Relaxed structures from a DFT study of ClF3 adsorbed on hydroxylated β-Ga2O3(010), with 5.8 terminal OH and 5.8 bridging OH per nm²

They can include metastable forms and reference structures, such as a clean host or a free molecule. Learned potentials proposed many of the starting structures, and made any amorphous part.

A slab (Ga48H32O88), relaxed in r2SCAN+rVV10 with the first 64 atoms held:
168
Lattice="11.595 0 0 -2.9132 11.8541 0 0 0 29" pbc="T T F"
H 0.086 2.013 5
H 5.877 2.017 5.003
H 3.481 5.823 5.08
H 9.279 5.826 5.08
H 0.776 6.104 5.14
H 6.575 6.106 5.142
H 3.143 9.469 5.338
H 8.938 9.467 5.337
O 2.661 6.245 5.365
O 8.458 6.245 5.366
O -0.102 5.953 5.536
O 5.697 5.956 5.538
O 2.764 10.25 5.752
O 8.56 10.249 5.751
O -0.211 1.915 5.909
O 5.583 1.913 5.912
H -0.789 7.461 6.334
H 5.008 7.463 6.335
H 4.661 0.448 6.402
H 10.461 0.448 6.402
H -1.98 11.414 6.382
H 3.818 11.414 6.382
H 4.384 3.201 6.571
H 10.173 3.206 6.567
Ga 0.117 4.928 7.009
Ga 5.914 4.929 7.009
Ga 2.827 6.977 6.999
Ga 8.624 6.977 7
O 1.466 0.061 7.066
O 7.263 0.061 7.067
O -1.32 7.886 7.054
O 4.476 7.888 7.054
O 1.3 11.826 7.138
O 7.098 11.827 7.137
O 1.547 3.789 7.156
O 7.344 3.789 7.156
O 4.306 3.982 7.152
O 10.102 3.982 7.155
O 1.374 8.075 7.207
O 7.172 8.075 7.207
Ga 1.709 9.922 7.244
Ga 7.506 9.922 7.244
Ga 1.116 1.959 7.26
Ga 6.912 1.959 7.261
Ga 2.921 4.041 8.534
Ga 8.717 4.042 8.535
Ga 4.236 1.048 8.644
Ga 10.034 1.049 8.644
O 2.686 2.036 8.598
O 8.483 2.036 8.598
O 0.06 5.902 8.586
O 5.857 5.903 8.587
O 2.857 5.961 8.554
O 8.654 5.961 8.554
Ga -0.029 7.827 8.558
Ga 5.768 7.827 8.558
O 0.17 9.835 8.603
O 5.967 9.835 8.604
Ga -1.381 10.825 8.586
Ga 4.416 10.825 8.587
O 2.834 9.941 8.747
O 8.632 9.941 8.747
O 0.025 1.931 8.768
O 5.823 1.93 8.769
O 4.149 3.967 10.045
O 9.95 3.987 10.049
O -1.289 7.88 10.038
O 4.508 7.882 10.035
O 1.534 3.839 10.14
O 7.342 3.847 10.134
Ga -0.033 4.848 10.072
Ga 5.758 4.829 10.063
Ga 2.903 7.001 10.072
Ga 8.7 7.008 10.066
O 1.342 8.013 10.141
O 7.132 8.02 10.132
O 4.4 11.827 10.142
O 4.282 0.049 10.19
O 10.065 0.059 10.209
Ga 1.318 1.864 10.226
Ga 7.124 1.874 10.22
Ga 1.543 9.993 10.241
Ga 7.349 10.003 10.204
O -1.403 11.817 10.153
Ga 5.686 7.811 11.547
Ga 2.984 4.02 11.559
Ga 8.782 4.055 11.557
O 0.069 5.924 11.565
O 2.822 5.94 11.582
O 5.839 5.895 11.559
O 8.618 5.973 11.588
Ga -0.109 7.85 11.563
O 0.092 9.792 11.629
O 5.891 9.806 11.649
Ga 4.348 1.051 11.738
O 5.956 1.939 11.743
O 2.768 2.046 11.669
O 8.576 2.071 11.679
O 8.506 9.959 11.739
Ga -1.454 10.801 11.697
Ga 4.32 10.822 11.685
Ga 10.134 1.04 11.788
O 0.157 1.895 11.753
O 2.719 9.948 11.762
O 4.297 3.993 13.01
O 10.082 4.05 12.995
O -1.373 7.842 13.033
O 4.389 7.831 12.982
Ga 0.09 4.904 13.074
Ga 5.865 4.919 13.094
Ga 2.81 6.934 13.123
Ga 8.62 6.989 13.12
O 7.036 7.921 13.121
O 7.311 0.008 13.205
Ga 7.197 1.926 13.244
O 1.625 3.894 13.161
O 7.419 3.94 13.17
O 1.292 7.965 13.196
Ga 7.232 9.932 13.202
O 4.273 0.022 13.265
O 10.054 0.006 13.342
Ga 1.359 1.887 13.277
O -1.44 11.809 13.269
Ga 1.644 9.958 13.405
Ga 3.188 3.982 14.505
Ga 9.017 4.051 14.51
Ga -0.236 7.844 14.53
Ga 5.448 7.841 14.517
O -0.085 1.953 14.599
O 2.745 2.159 14.649
O 8.561 2.252 14.641
O 0.12 5.942 14.605
O 5.887 5.965 14.646
O 5.922 9.648 14.63
O 0.109 9.689 14.636
O 8.631 9.749 14.605
O 5.839 1.911 14.718
O 2.855 5.861 14.658
O 8.649 5.941 14.684
Ga 4.443 10.777 14.725
Ga 4.187 1.012 14.813
O 2.861 9.957 14.841
Ga -1.366 10.736 14.751
Ga 9.86 0.974 14.918
H -0.083 2.704 15.217
H 5.705 2.742 15.22
H -0.344 5.457 15.331
H 5.407 5.461 15.347
H 3.37 6.419 15.335
H 9.181 6.427 15.369
H 8.167 9.621 15.44
O 4.535 4.02 15.852
O 10.315 4.096 15.889
O 4.234 7.63 15.917
H 3.629 8.393 15.884
O 8.172 0.058 15.955
H 7.631 0.854 16.058
O -1.273 7.543 16.05
H 1.489 11.102 16.259
O 3.963 0.108 16.361
O -1.609 11.403 16.442
H 0.119 0.109 16.592
O 10.66 0.45 16.58
H -1.407 8.304 16.62
H -0.747 11.783 16.718
H 4.242 3.932 16.762
H 9.999 4.173 16.792
H 7.145 11.73 17.068
